According to OFR2, RbCsTeF₆ in P3 has a formation energy from the elements of -2.4 eV/atom.